Crystal	System	Functional	Remark	Mean anion displacement relative to the cations [Å]	Effective charge per anion over the polarisation reversal path [e]
Be-substituted polar orthorhombic Hf0.5Zr0.5O2 with Be on 3.12% of cation sites and 1.56% of the O sites vacant to compensate it	(001) epitaxial film, biaxial strain of 0%, alloy modelled by one Zr16Hf15BeO63 SQS, spatially uniform switching via a tetragonal structure	r²SCAN+rVV10	the tetragonal structure is distorted	0.484	-2.00
Ba-substituted polar orthorhombic Hf0.5Zr0.5O2 with Ba on 3.12% of cation sites and 1.56% of the O sites vacant to compensate it	(001) epitaxial film, biaxial strain of 0%, alloy modelled by one Zr16Hf15BaO63 SQS, spatially uniform switching via a tetragonal structure	r²SCAN+rVV10	the tetragonal structure is no minimum here, so the path may pass by others	0.512	-1.97
wurtzite AlN co-doped with Mg (8.33% of cation sites) and Sn (8.33% of cation sites)	zero stress, single Al40Mg4Sn4N48 SQS, homogeneous polarization switching via the nonpolar h-BN-like phase	r²SCAN+rVV10	-	1.184	-2.98
polar orthorhombic (Pca21) HfO2 with Y on 6.25% of the cation sites and compensating vacancies on 1.56% of the O sites	(001) film at +2% biaxial strain, one quasi-random Hf30Y2O63 cell, uniform polarization reversal through the tetragonal structure	r²SCAN+rVV10	the tetragonal structure is no minimum here, so the path may pass by others	0.496	-1.86
Lu-substituted polar orthorhombic Hf0.5Zr0.5O2 with Lu on 6.25% of cation sites and 1.56% of the O sites vacant to compensate it	(111) film with εxx = εyy = 0% in the film plane, one Hf15Zr15Lu2O63 SQS supercell, homogeneous reversal, former spacer layers carrying the polarization afterwards and former polar layers acting as spacers	r²SCAN+rVV10	-	0.539	-1.96
Sn-doped polar orthorhombic ZrO2 (Pca2₁) with Sn on 6.25% of cation sites	biaxially strained (-2%) (111) film, single Zr30Sn2O64 SQS, coherent polarization reversal, O-crossing path through Pbcm (cation planes traversed)	r²SCAN+rVV10	-	0.668	-2.03
Sn-doped polar orthorhombic Hf0.5Zr0.5O2 (Pca2₁) with Sn on 6.25% of cation sites	(111) film with εxx = εyy = +2% in the film plane, one Hf15Zr15Sn2O64 SQS supercell, homogeneous reversal, former spacer layers carrying the polarization afterwards and former polar layers acting as spacers	r²SCAN+rVV10	-	0.495	-1.92
polar orthorhombic (Pca21) Hf0.25Zr0.75O2 with Sc on 6.25% of the cation sites and compensating vacancies on 1.56% of the O sites	stress-free, one quasi-random Zr23Hf7Sc2O63 cell, uniform polarization reversal through the tetragonal structure	r²SCAN+rVV10	-	0.540	-1.97